Relaxed structures from a DFT study of Cu on Zn's site at the threading edge (a-type) dislocation in ZnO (P63mc)

They can include metastable forms and reference structures, such as a clean host or a free molecule. Learned potentials proposed many of the starting structures, and made any amorphous part.

The defect in the dipole's cell (CuO340Zn339, charge +1), relaxed in r2SCAN:
680
Lattice="27.3351 0 0 1.646 28.0585 -0.0001 0 0 10.4225" pbc="T T T"
Zn 9.112 9.185 0.001
Zn 19.767 11.283 0.001
Zn 22.879 11.28 0.001
Zn 7.668 12.107 0.001
Zn 21.317 14.084 0.012
Zn 24.375 14.222 0
Zn 19.811 16.977 0
Zn 22.818 16.96 0
Cu 21.298 19.483 0.353
O 9.129 9.232 1.943
O 6.189 9.268 1.937
O 4.57 12 1.949
O 18.602 20.177 1.94
O 24.036 20.154 1.94
O 19.635 0.174 1.977
O 23.016 0.197 1.975
O 16.256 0.253 1.977
O 26.451 0.328 1.973
O 12.831 0.44 1.978
O 2.571 0.511 1.975
O 9.402 0.632 1.982
O 6.004 0.657 1.981
O 17.959 2.922 1.973
O 21.326 2.891 1.972
O 24.709 2.942 1.971
O 14.574 3.036 1.975
O 0.8 3.079 1.973
O 11.145 3.243 1.982
O 4.256 3.287 1.982
O 7.701 3.458 1.998
O 19.665 5.639 1.969
O 22.996 5.641 1.969
O 16.332 5.713 1.971
O 26.348 5.722 1.969
O 2.409 5.891 1.972
O 12.967 5.865 1.974
O 5.872 6.199 1.991
O 9.526 6.151 1.99
O 21.327 8.439 1.965
O 18.144 8.492 1.965
O 24.513 8.491 1.964
O 15.01 8.641 1.963
O 27.655 8.646 1.962
O 3.359 8.879 1.955
O 11.968 8.854 1.958
O 19.772 11.302 1.964
O 22.875 11.298 1.964
O 16.704 11.457 1.962
O 25.947 11.45 1.961
O 1.622 11.699 1.958
O 13.693 11.689 1.959
O 10.746 11.975 1.951
O 7.668 12.122 1.955
O 21.318 14.12 1.965
O 24.36 14.243 1.959
O 18.283 14.261 1.959
O 15.291 14.527 1.959
O 27.35 14.523 1.958
O 3.009 14.777 1.956
O 12.299 14.764 1.957
O 6.094 14.924 1.959
O 9.228 14.918 1.96
O 19.834 17.038 1.952
O 22.805 17.008 1.95
O 25.749 17.34 1.961
O 16.884 17.359 1.96
O 1.426 17.573 1.959
O 13.872 17.573 1.96
O 4.513 17.717 1.96
O 10.795 17.714 1.961
O 7.656 17.764 1.961
O 15.572 20.365 1.953
O 27.049 20.35 1.95
O 2.846 20.474 1.956
O 6.044 20.544 1.96
O 9.259 20.547 1.961
O 12.448 20.483 1.959
O 21.279 22.728 1.993
O 17.784 22.919 1.983
O 24.781 22.88 1.985
O 14.356 23.131 1.971
O 28.238 23.088 1.968
O 4.293 23.224 1.966
O 10.994 23.247 1.968
O 7.648 23.278 1.967
O 19.594 25.525 1.983
O 22.969 25.503 1.982
O 26.409 25.641 1.976
O 16.162 25.709 1.977
O 2.529 25.825 1.971
O 12.735 25.902 1.975
O 5.952 25.96 1.972
O 9.343 25.987 1.974
O 21.345 19.999 2.1
Zn 23.056 21.835 2.55
Zn 16.243 2.136 2.591
Zn 19.635 2.053 2.591
Zn 23.027 2.078 2.59
Zn 26.451 2.209 2.59
Zn 12.816 2.326 2.592
Zn 2.571 2.394 2.592
Zn 6.012 2.548 2.596
Zn 9.379 2.525 2.596
Zn 17.983 4.793 2.594
Zn 21.331 4.761 2.594
Zn 24.687 4.814 2.593
Zn 0.743 4.949 2.593
Zn 14.62 4.907 2.594
Zn 11.199 5.114 2.599
Zn 4.191 5.156 2.6
Zn 7.695 5.358 2.606
Zn 19.721 7.5 2.601
Zn 22.934 7.503 2.6
Zn 16.533 7.567 2.6
Zn 26.13 7.575 2.599
Zn 1.921 7.706 2.597
Zn 13.415 7.689 2.599
Zn 4.931 7.899 2.596
Zn 10.396 7.87 2.599
Zn 18.188 10.343 2.605
Zn 21.322 10.29 2.606
Zn 24.46 10.342 2.605
Zn 15.117 10.493 2.6
Zn 27.539 10.497 2.6
Zn 3.21 10.728 2.592
Zn 12.111 10.706 2.593
Zn 6.15 11.094 2.607
Zn 9.167 11.064 2.609
Zn 19.753 13.142 2.608
Zn 22.881 13.138 2.608
Zn 16.692 13.306 2.599
Zn 25.955 13.298 2.599
Zn 13.704 13.546 2.593
Zn 1.609 13.555 2.593
Zn 4.598 13.842 2.602
Zn 10.713 13.819 2.602
Zn 7.659 13.961 2.61
Zn 21.311 15.944 2.613
Zn 18.241 16.098 2.601
Zn 24.398 16.076 2.604
Zn 15.291 16.385 2.595
Zn 27.348 16.379 2.596
Zn 3.019 16.63 2.599
Zn 12.284 16.618 2.599
Zn 6.098 16.776 2.603
Zn 9.21 16.77 2.604
Zn 19.852 18.848 2.628
Zn 22.805 18.811 2.627
Zn 17.011 19.222 2.586
Zn 25.622 19.201 2.589
Zn 1.319 19.434 2.591
Zn 13.971 19.434 2.592
Zn 4.463 19.579 2.592
Zn 7.652 19.627 2.594
Zn 10.836 19.575 2.594
Zn 19.491 21.893 2.551
Zn 16.022 22.196 2.57
Zn 26.555 22.173 2.564
Zn 2.627 22.335 2.578
Zn 12.649 22.343 2.582
Zn 5.982 22.412 2.585
Zn 9.314 22.414 2.587
Zn 21.278 24.617 2.58
Zn 17.836 24.799 2.583
Zn 24.719 24.756 2.582
Zn 14.403 25.007 2.586
Zn 28.179 24.963 2.583
Zn 4.271 25.1 2.585
Zn 11.018 25.121 2.589
Zn 7.653 25.152 2.589
Zn 19.576 27.415 2.589
Zn 22.975 27.391 2.589
Zn 26.408 27.526 2.588
Zn 16.148 27.597 2.589
Zn 2.53 27.706 2.588
Zn 5.964 27.843 2.59
Zn 12.72 27.788 2.59
Zn 9.343 27.868 2.594
Zn 7.647 8.381 2.773
O 19.635 2.071 4.58
O 23.027 2.099 4.578
O 16.242 2.155 4.581
O 26.452 2.236 4.577
O 12.814 2.347 4.584
O 2.572 2.42 4.582
O 9.382 2.532 4.591
O 6.009 2.556 4.591
O 17.984 4.809 4.575
O 21.33 4.779 4.574
O 24.686 4.835 4.574
O 14.62 4.926 4.578
O 0.742 4.973 4.576
O 11.194 5.135 4.588
O 4.198 5.18 4.588
O 7.698 5.329 4.608
O 19.721 7.509 4.569
O 22.933 7.513 4.568
O 16.533 7.572 4.567
O 26.128 7.584 4.565
O 1.921 7.712 4.56
O 13.413 7.692 4.563
O 4.92 7.902 4.554
O 10.399 7.872 4.558
O 7.639 8.079 4.609
O 18.183 10.342 4.569
O 21.322 10.293 4.57
O 24.464 10.342 4.568
O 15.107 10.486 4.566
O 27.548 10.491 4.565
O 3.221 10.727 4.559
O 12.098 10.701 4.562
O 6.171 11.045 4.555
O 9.143 11.009 4.559
O 19.749 13.139 4.569
O 22.885 13.135 4.569
O 16.678 13.294 4.564
O 25.967 13.287 4.564
O 1.623 13.544 4.563
O 13.688 13.534 4.564
O 4.615 13.818 4.562
O 10.694 13.793 4.563
O 7.658 13.933 4.564
O 21.312 15.935 4.567
O 18.233 16.082 4.561
O 24.404 16.063 4.563
O 15.287 16.372 4.566
O 27.351 16.368 4.566
O 3.027 16.613 4.566
O 12.274 16.6 4.567
O 6.102 16.759 4.567
O 9.205 16.753 4.567
O 19.838 18.817 4.559
O 22.801 18.783 4.559
O 17.012 19.208 4.559
O 25.615 19.19 4.56
O 1.32 19.418 4.566
O 13.969 19.417 4.568
O 4.464 19.568 4.567
O 7.651 19.618 4.568
O 10.834 19.564 4.568
O 19.454 21.901 4.595
O 23.104 21.856 4.6
O 16.009 22.191 4.578
O 26.572 22.172 4.575
O 2.632 22.337 4.572
O 12.645 22.343 4.575
O 5.983 22.416 4.572
O 9.313 22.417 4.573
O 21.277 24.602 4.596
O 17.833 24.815 4.584
O 24.723 24.776 4.583
O 14.403 25.021 4.579
O 28.18 24.983 4.577
O 4.27 25.117 4.575
O 11.018 25.135 4.578
O 7.652 25.166 4.577
O 19.575 27.427 4.586
O 22.974 27.403 4.586
O 16.146 27.617 4.583
O 26.41 27.551 4.58
O 2.53 27.733 4.578
O 12.72 27.804 4.583
O 5.962 27.862 4.581
O 9.342 27.884 4.583
Zn 19.635 0.189 5.199
Zn 23.014 0.215 5.195
Zn 16.258 0.269 5.196
Zn 26.45 0.354 5.193
Zn 2.571 0.535 5.194
Zn 12.83 0.459 5.195
Zn 9.402 0.64 5.196
Zn 6.002 0.666 5.196
Zn 17.959 2.934 5.196
Zn 21.326 2.905 5.196
Zn 14.574 3.049 5.193
Zn 24.708 2.958 5.192
Zn 0.801 3.098 5.191
Zn 4.259 3.305 5.191
Zn 11.142 3.257 5.192
Zn 7.7 3.437 5.196
Zn 19.664 5.641 5.194
Zn 22.996 5.645 5.193
Zn 16.329 5.712 5.189
Zn 26.352 5.724 5.186
Zn 2.425 5.891 5.173
Zn 12.954 5.862 5.177
Zn 5.917 6.228 5.154
Zn 9.491 6.165 5.16
Zn 21.326 8.431 5.203
Zn 18.144 8.481 5.202
Zn 24.512 8.481 5.201
Zn 15.013 8.625 5.199
Zn 27.65 8.631 5.199
Zn 11.98 8.843 5.198
Zn 3.344 8.872 5.197
Zn 6.195 9.227 5.208
Zn 9.112 9.185 5.213
Zn 19.768 11.287 5.212
Zn 22.878 11.283 5.213
Zn 16.695 11.44 5.206
Zn 25.955 11.434 5.206
Zn 1.625 11.688 5.199
Zn 13.688 11.676 5.2
Zn 4.58 11.982 5.201
Zn 10.733 11.953 5.202
Zn 7.668 12.107 5.212
Zn 21.318 14.095 5.219
Zn 18.263 14.237 5.211
Zn 24.378 14.22 5.213
Zn 15.275 14.515 5.199
Zn 27.365 14.513 5.2
Zn 3.022 14.765 5.203
Zn 12.283 14.75 5.203
Zn 6.098 14.918 5.209
Zn 9.223 14.912 5.209
Zn 19.813 16.987 5.228
Zn 22.824 16.962 5.236
Zn 25.763 17.342 5.198
Zn 16.869 17.357 5.197
Zn 1.436 17.567 5.205
Zn 13.861 17.565 5.205
Zn 4.518 17.717 5.207
Zn 10.789 17.712 5.208
Zn 7.655 17.766 5.208
Zn 18.578 20.189 5.215
Zn 24.048 20.163 5.221
Zn 15.564 20.368 5.204
Zn 27.055 20.357 5.205
Zn 2.847 20.484 5.203
Zn 12.445 20.489 5.204
Zn 6.044 20.554 5.204
Zn 9.258 20.556 5.204
Zn 21.281 22.707 5.214
Zn 17.779 22.944 5.198
Zn 24.79 22.907 5.196
Zn 14.357 23.149 5.198
Zn 28.238 23.113 5.196
Zn 4.291 23.244 5.196
Zn 7.648 23.295 5.198
Zn 10.995 23.264 5.198
Zn 19.6 25.533 5.199
Zn 22.964 25.511 5.199
Zn 16.162 25.731 5.196
Zn 26.408 25.667 5.195
Zn 2.529 25.851 5.195
Zn 12.735 25.92 5.196
Zn 5.951 25.98 5.195
Zn 9.343 26.003 5.197
Zn 21.33 19.716 5.319
O 6.189 9.268 7.148
O 19.635 0.174 7.188
O 23.017 0.197 7.186
O 16.256 0.253 7.188
O 26.451 0.329 7.184
O 12.831 0.44 7.188
O 2.571 0.511 7.186
O 9.402 0.631 7.194
O 6.004 0.657 7.193
O 17.959 2.922 7.184
O 21.326 2.892 7.183
O 24.709 2.942 7.183
O 14.574 3.036 7.186
O 0.8 3.079 7.184
O 11.145 3.243 7.193
O 4.256 3.287 7.193
O 7.701 3.458 7.209
O 19.665 5.639 7.181
O 22.996 5.642 7.18
O 16.332 5.713 7.182
O 26.348 5.723 7.18
O 2.409 5.891 7.184
O 12.967 5.865 7.186
O 5.872 6.199 7.203
O 9.526 6.151 7.201
O 21.327 8.44 7.177
O 18.144 8.493 7.176
O 24.513 8.492 7.176
O 15.01 8.641 7.175
O 27.654 8.647 7.174
O 3.359 8.879 7.166
O 11.968 8.854 7.17
O 9.128 9.232 7.154
O 19.772 11.305 7.176
O 22.874 11.301 7.176
O 16.705 11.458 7.174
O 25.946 11.453 7.173
O 1.622 11.698 7.169
O 13.693 11.688 7.17
O 4.57 12 7.16
O 10.746 11.975 7.162
O 7.668 12.122 7.166
O 21.318 14.126 7.172
O 24.358 14.249 7.173
O 18.283 14.265 7.172
O 15.29 14.526 7.17
O 27.35 14.523 7.17
O 3.008 14.777 7.168
O 12.299 14.764 7.168
O 6.094 14.924 7.171
O 9.228 14.918 7.171
O 22.8 17.03 7.182
O 19.834 17.051 7.175
O 25.752 17.341 7.167
O 16.88 17.359 7.167
O 1.426 17.573 7.171
O 13.871 17.573 7.171
O 4.512 17.717 7.171
O 10.795 17.714 7.172
O 7.656 17.764 7.173
O 21.328 20.003 7.158
O 18.58 20.188 7.174
O 24.044 20.162 7.178
O 27.045 20.347 7.169
O 15.57 20.363 7.17
O 2.845 20.474 7.17
O 6.044 20.544 7.172
O 9.258 20.547 7.173
O 12.446 20.483 7.171
O 21.28 22.74 7.213
O 17.782 22.926 7.186
O 24.787 22.887 7.182
O 14.357 23.13 7.182
O 28.238 23.088 7.178
O 4.293 23.224 7.177
O 10.994 23.247 7.18
O 7.648 23.278 7.178
O 19.595 25.527 7.194
O 22.969 25.504 7.194
O 26.41 25.642 7.185
O 16.162 25.711 7.187
O 2.529 25.824 7.182
O 12.735 25.902 7.186
O 5.952 25.96 7.183
O 9.343 25.987 7.185
Zn 16.243 2.136 7.803
Zn 19.635 2.054 7.803
Zn 23.028 2.078 7.802
Zn 26.452 2.209 7.801
Zn 12.816 2.326 7.804
Zn 2.571 2.394 7.803
Zn 6.012 2.548 7.807
Zn 9.379 2.525 7.807
Zn 17.983 4.793 7.805
Zn 21.331 4.762 7.805
Zn 24.687 4.814 7.804
Zn 0.743 4.949 7.804
Zn 14.62 4.908 7.805
Zn 11.199 5.114 7.81
Zn 4.191 5.156 7.811
Zn 7.695 5.358 7.817
Zn 19.721 7.5 7.812
Zn 22.934 7.503 7.812
Zn 16.533 7.567 7.811
Zn 26.129 7.576 7.81
Zn 1.921 7.707 7.809
Zn 13.415 7.689 7.81
Zn 4.93 7.899 7.808
Zn 10.396 7.87 7.81
Zn 18.189 10.344 7.816
Zn 21.322 10.291 7.817
Zn 24.459 10.343 7.816
Zn 15.117 10.494 7.812
Zn 27.538 10.498 7.811
Zn 3.21 10.728 7.803
Zn 12.111 10.705 7.804
Zn 6.15 11.094 7.819
Zn 9.167 11.064 7.82
Zn 19.755 13.146 7.818
Zn 22.879 13.142 7.818
Zn 16.693 13.307 7.81
Zn 25.952 13.3 7.811
Zn 13.703 13.546 7.804
Zn 1.608 13.554 7.804
Zn 4.598 13.842 7.813
Zn 10.713 13.819 7.813
Zn 7.659 13.961 7.821
Zn 21.309 15.95 7.825
Zn 18.242 16.106 7.808
Zn 24.394 16.087 7.81
Zn 15.29 16.384 7.805
Zn 27.347 16.379 7.806
Zn 3.02 16.629 7.81
Zn 12.283 16.617 7.81
Zn 6.098 16.776 7.814
Zn 9.21 16.77 7.815
Zn 19.89 18.887 7.799
Zn 22.74 18.859 7.811
Zn 17.003 19.214 7.81
Zn 25.621 19.192 7.813
Zn 1.32 19.433 7.804
Zn 13.968 19.433 7.805
Zn 4.463 19.579 7.805
Zn 7.651 19.627 7.807
Zn 10.834 19.575 7.806
Zn 19.488 21.904 7.763
Zn 23.067 21.858 7.758
Zn 16.025 22.196 7.78
Zn 26.554 22.174 7.777
Zn 2.627 22.336 7.79
Zn 12.649 22.344 7.794
Zn 5.982 22.413 7.797
Zn 9.314 22.415 7.798
Zn 21.278 24.627 7.809
Zn 17.836 24.801 7.796
Zn 24.721 24.759 7.795
Zn 14.404 25.007 7.798
Zn 28.179 24.962 7.795
Zn 4.271 25.1 7.797
Zn 11.019 25.121 7.801
Zn 7.653 25.152 7.801
Zn 19.575 27.417 7.802
Zn 22.976 27.392 7.802
Zn 26.409 27.526 7.799
Zn 16.147 27.598 7.8
Zn 2.53 27.706 7.799
Zn 5.964 27.843 7.801
Zn 12.72 27.787 7.802
Zn 9.343 27.868 7.805
Zn 7.647 8.381 7.985
O 19.907 18.81 9.74
O 19.635 2.069 9.792
O 23.027 2.098 9.79
O 16.242 2.154 9.793
O 26.452 2.238 9.789
O 12.814 2.348 9.795
O 2.572 2.42 9.794
O 9.382 2.532 9.803
O 6.009 2.556 9.802
O 17.984 4.809 9.787
O 21.33 4.779 9.786
O 24.686 4.834 9.785
O 14.62 4.925 9.789
O 0.743 4.973 9.787
O 11.194 5.135 9.799
O 4.198 5.18 9.799
O 7.698 5.329 9.82
O 19.72 7.508 9.78
O 22.933 7.513 9.779
O 16.533 7.572 9.778
O 26.128 7.584 9.776
O 1.921 7.713 9.772
O 13.413 7.692 9.774
O 4.92 7.903 9.765
O 10.399 7.872 9.77
O 7.639 8.079 9.82
O 18.182 10.341 9.779
O 21.322 10.292 9.781
O 24.465 10.342 9.779
O 15.106 10.486 9.777
O 27.548 10.492 9.776
O 3.22 10.728 9.771
O 12.098 10.702 9.774
O 6.171 11.045 9.767
O 9.143 11.009 9.77
O 19.747 13.134 9.779
O 22.886 13.132 9.779
O 16.677 13.293 9.775
O 25.965 13.289 9.775
O 1.621 13.546 9.775
O 13.689 13.535 9.776
O 4.614 13.819 9.773
O 10.694 13.793 9.774
O 7.658 13.934 9.775
O 21.309 15.919 9.777
O 18.229 16.08 9.769
O 24.401 16.067 9.77
O 15.291 16.375 9.776
O 27.342 16.373 9.777
O 3.023 16.614 9.777
O 12.276 16.601 9.778
O 6.1 16.76 9.778
O 9.206 16.754 9.778
O 22.699 18.794 9.755
O 17.057 19.208 9.783
O 25.554 19.191 9.783
O 1.296 19.418 9.779
O 13.988 19.418 9.781
O 4.455 19.569 9.78
O 7.651 19.618 9.781
O 10.84 19.564 9.781
O 19.433 21.932 9.795
O 23.135 21.905 9.793
O 16.009 22.193 9.788
O 26.573 22.174 9.786
O 2.631 22.335 9.784
O 12.646 22.342 9.786
O 5.982 22.415 9.784
O 9.313 22.416 9.785
O 21.277 24.589 9.817
O 17.829 24.821 9.797
O 24.729 24.786 9.795
O 14.402 25.021 9.791
O 28.182 24.982 9.788
O 4.271 25.115 9.787
O 11.018 25.133 9.789
O 7.652 25.165 9.788
O 19.576 27.423 9.799
O 22.974 27.4 9.798
O 16.145 27.619 9.794
O 26.412 27.554 9.791
O 2.531 27.733 9.79
O 12.72 27.804 9.794
O 5.963 27.861 9.792
O 9.342 27.883 9.795
Zn 19.635 0.187 10.41
Zn 23.014 0.213 10.406
Zn 16.258 0.266 10.406
Zn 26.452 0.355 10.405
Zn 2.571 0.535 10.405
Zn 12.829 0.46 10.406
Zn 9.402 0.64 10.408
Zn 6.002 0.666 10.407
Zn 17.959 2.934 10.407
Zn 21.325 2.904 10.407
Zn 14.574 3.048 10.404
Zn 24.708 2.958 10.404
Zn 0.801 3.099 10.402
Zn 4.259 3.306 10.403
Zn 11.141 3.257 10.404
Zn 7.699 3.437 10.408
Zn 19.664 5.64 10.405
Zn 22.996 5.644 10.404
Zn 16.329 5.712 10.4
Zn 26.352 5.724 10.397
Zn 2.425 5.892 10.384
Zn 12.954 5.862 10.388
Zn 5.916 6.228 10.365
Zn 9.491 6.165 10.372
Zn 21.326 8.429 10.414
Zn 18.144 8.48 10.413
Zn 24.513 8.48 10.413
Zn 15.013 8.625 10.411
Zn 27.65 8.632 10.41
Zn 11.98 8.844 10.41
Zn 3.343 8.873 10.408
Zn 6.195 9.228 10.419
Zn 16.695 11.44 10.417
Zn 25.955 11.436 10.417
Zn 1.625 11.689 10.411
Zn 13.688 11.677 10.411
Zn 4.58 11.982 10.413
Zn 10.733 11.953 10.413
Zn 18.263 14.234 10.421
Zn 15.276 14.517 10.41
Zn 27.364 14.515 10.411
Zn 3.022 14.766 10.414
Zn 12.283 14.751 10.414
Zn 6.098 14.919 10.42
Zn 9.223 14.912 10.421
Zn 25.757 17.343 10.417
Zn 16.871 17.356 10.415
Zn 1.432 17.567 10.417
Zn 13.863 17.565 10.417
Zn 4.515 17.717 10.419
Zn 10.79 17.713 10.42
Zn 7.655 17.766 10.42
Zn 18.648 20.195 10.397
Zn 23.962 20.179 10.401
Zn 15.591 20.365 10.412
Zn 27.018 20.35 10.41
Zn 2.832 20.48 10.412
Zn 12.456 20.487 10.415
Zn 6.04 20.553 10.414
Zn 9.26 20.555 10.415
Zn 21.288 22.659 10.408
Zn 17.776 22.948 10.413
Zn 24.796 22.916 10.416
Zn 14.358 23.147 10.408
Zn 28.237 23.11 10.407
Zn 4.29 23.242 10.408
Zn 7.648 23.294 10.409
Zn 10.996 23.262 10.409
Zn 19.602 25.525 10.409
Zn 22.963 25.504 10.409
Zn 16.16 25.733 10.408
Zn 26.413 25.671 10.408
Zn 2.529 25.851 10.406
Zn 12.734 25.92 10.407
Zn 5.951 25.979 10.406
Zn 9.342 26.003 10.408
